Simulation summary

Formula; Case; Theory; Remark; Result
3-atom copper cluster on the α-cristobalite SiO2(101) surface functionalized with 4.9 Si-CH3 groups/nm²; lowest flat-lying form; r²SCAN+rVV10; the flat form isn't level; "shortest Cu-Cu distance in the cluster 2.27 angstrom; shortest distance to a surface H atom 1.87 angstrom; Q_Bader of the cluster 0.05 e; sum of the Hirshfeld spin moments of the cluster atoms 0.9 μ_B; adhesion energy relative to the free cluster frozen in its supported geometry (positive = bound) 0.96 eV"
amorphous InGaZnO4 of low density (5.53 g/cm³); "O atom (bonded to 1 In and 2 Ga; 3.78 Å from the defect) at interstitial H (charge -1; as a hydroxyl; nearest metals In at 2.5 Å, In at 2.7 Å, Zn at 2.7 Å, In at 2.7 Å and In at 2.9 Å)"; r2SCAN; "not checked against measurements; a learned potential made the glass; metals trap two of the electrons, and in HSE06 such forms are almost never as stable as charge +1; includes a lasting rearrangement of the glass; without the cell's charged background, about 0.2 eV higher per unit of positive charge; with the core hole its sign may differ"; "initial-state chemical shift of the O 1s binding energy from its mean in the defect-free film 0.14 eV; initial-state O 1s core-level binding energy shift relative to the same atom in the defect-free structure -0.34 eV"
hydroxylated monoclinic HfO2(-111) with terminal and bridging OH densities of 2.3 and 2.3 nm⁻² respectively; "band of the skeletal bend at C bonded to C and three F (mixed with the skeletal bend at Hf bonded to seven O; skeletal bend at C bonded to C and two O; the 4th highest in wavenumber of 4 such; one mode per cell) at the reacting site after the step OH* + CF3COOH → O2CCF3* + H2O, 1.3 nm² cell"; PBEsol; "such values missed their lab check in r2SCAN+rVV10; the product may have lower forms"; harmonic normal-mode frequency 317 1/cm